DFT results

Task: estimate the HSE06 + spin-orbit coupling result for CuGaSeS in I212121.
Answer: intrinsic thermopower at 900 K -620 μV/K

Task: estimate the r²SCAN result for Ag2SiP2 in I-42d.
Answer: mean on-site interatomic force constant (IFC) for Ag 53 N/m, mean on-site interatomic force constant (IFC) for Si 235 N/m and mean on-site interatomic force constant (IFC) for P 189 N/m

Q: What does r2SCAN and r2SCAN+rVV10 give for V3O6(AsO4) in P-4m2?
A: The largest electronic linear electro-optic coefficient r^el is 0.75 pm/V.

Q: What does HSE06 + spin-orbit coupling give for electrons as charge carriers in cubic double perovskite Sr2GaSbO6?
A: The thermopower at 600 K for a doping level of 1e+18 cm⁻³ is -398 μV/K, the thermopower at 600 K for a doping level of 1e+19 cm⁻³ is -208 μV/K and the thermopower at 600 K for a doping level of 1e+20 cm⁻³ is -67 μV/K.

Task: estimate the r²SCAN result for RhSbS3 in Pnma (at 300 K).
Answer: phonon frequency below which 50% of the heat is carried 70 cm⁻¹ and phonon frequency below which 90% of the heat is carried 166 cm⁻¹

Q: What does r²SCAN give for YAuO3 in P21/m?
A: The largest ω_LO among the polar modes is 710 cm⁻¹.

Q: What does r²SCAN give for ZnGa2Se2S2 in P1?
A: The high-frequency dielectric constant ε_∞ is 6.11, the ionic permittivity is 3.10, the real part of the refractive index is 2.47, the birefringence δ is 0.049, the normal-incidence reflectance below the band gap is 0.180 and the electronic polarizability is 23.8 Å³ per formula unit.

Task: estimate the r²SCAN result for BaAl2O(BO3)2 in R32.
Answer: mean phonon frequency ⟨ω⟩ for Ba atoms 96 cm⁻¹, mean phonon frequency ⟨ω⟩ for Al atoms 489 cm⁻¹, mean phonon frequency ⟨ω⟩ for B atoms 918 cm⁻¹ and mean phonon frequency ⟨ω⟩ for O atoms 494 cm⁻¹

Task: estimate the r²SCAN result for Ho2Te4O11 in C2/c (at 300 K).
Answer: median speed of the phonons responsible for heat conduction along the easiest heat-flow direction 2.0 km/s and median lifetime of heat-carrying phonons along the direction of highest thermal conductivity 12 ps

Task: estimate the r²SCAN result for Zn8Se7S in F-43m.
Answer: constant-volume temperature coefficient of the bandgap at 300 K -0.32 meV/K, fixed-lattice el-ph contribution to ΔE_g(ZPR) -68 meV and phonon-induced band gap shift at 300 K (fixed lattice, including zero-point motion) -138 meV

Task: estimate the r²SCAN result for CuAuS in Cmcm.
Answer: ⟨ħω_LO⟩ 15 meV

Q: What does r²SCAN give for MgP2 in P43212 (at 600 K)?
A: The lattice thermal conductivity κ_L in the a direction is 5.5 W/(m K), the lattice contribution to the b-axis thermal conductivity is 5.5 W/(m K) and the κ_L,c is 3.8 W/(m K).